First-principles data

[DFT (r2SCAN)] RbBiF4 [Pmmn]: hole mass (along a) = 1.8 m_e, hole mass (along b) = 3.6 m_e
[r2SCAN+rVV10] orthorhombic C6H4N2O7U [P2_12_12_1]: hole mass (along b) = 5.2 m_e, hole mass (along c) = 18 m_e
[DFT (r2SCAN)] orthorhombic B6FLiO9 [Pna2_1]: hole mass (along c) = 5.2 m_e, hole mass (along a) = 8.0 m_e, hole mass (along b) = 14 m_e
[r2SCAN+rVV10] rhombohedral NpRb3S8Tm3 [R-3m]: hole mass (in the ab plane) = 1.6 m_e, hole mass (along c) = 23 m_e
[DFT (r2SCAN)] Rb2ZrSiO5 [Pnma]: hole mass (along b) = 0.94 m_e, hole mass (along c) = 11 m_e, hole mass (along a) = 20 m_e
[r2SCAN+rVV10] triclinic C14H14Cl2HgN2O [P-1]: hole mass (at 27° from a) = 2.7 m_e, hole mass (at 2° from [1−11]) = 3.1 m_e
[DFT (r2SCAN)] orthorhombic CaO10P2Sn2 [Fddd]: hole mass (along c) = 3.9 m_e, hole mass (along a) = 5.4 m_e, hole mass (along b) = 11 m_e
[r2SCAN+U] orthorhombic FO5V3 [Pmn2_1]: hole mass (along c) = 3.9 m_e, hole mass (along a) = 4.7 m_e, hole mass (along b) = 5.5 m_e